| compound | space group | method | result |
|---|---|---|---|
| Sr₄AlNbO₈ | No. 14 | the Bethe-Salpeter equation (on r2SCAN's bands) | binding energy of the lowest singlet exciton by the Bethe-Salpeter equation 0.853 eV; height of the lowest singlet exciton above the lowest triplet 354.7 meV; best-polarised oscillator strength of the first bright exciton 0.3 per nm³; total oscillator strength of the first bright exciton 0.11 per nm³; separation of the lowest singlet from the first that isn't dark 0.000 meV; height of the first bright exciton above the lowest singlet 253 meV |
| B₄O₃N₂ | No. 1 | the Bethe-Salpeter equation (on r2SCAN's bands) | binding energy of the lowest singlet exciton by the Bethe-Salpeter equation 1.101 eV; height of the first bright exciton above the lowest singlet 0.000 meV; separation of the lowest singlet from the first that isn't dark 0.000 meV; total oscillator strength of the first bright exciton 6.63 per nm³; best-polarised oscillator strength of the first bright exciton 19.9 per nm³; height of the lowest singlet exciton above the lowest triplet 215.8 meV |